## clean monoclinic HfO2(-111) slab, surface Hf atom (bonded to 6 O, and to N of the adsorbate; 0.9 Å below the adsorbate-free surface's top heavy atom; one of 2 alike) beside the adsorbed product of the step SiH(NMe2)3 → SiH(NMe2)2* + NMe2*, coverage 0.76 per nm²
r²SCAN+rVV10 results
remark: the product may have lower forms
shortest bond length Hf-O: 2.03 Å
longest bond length Hf-O: 2.28 Å
bond length Hf-N (to the adsorbate): 2.43 Å